First-principles data

Compound & Space group & Functional & Energy of mixing from KZnInCl6 and KZnScCl6 in the P312 structure [meV/atom] \\
\hline
K$_{2}$Zn$_{2}$ScInCl$_{12}$ & C2, #5 & DFT-PBEsol & -0.045 \\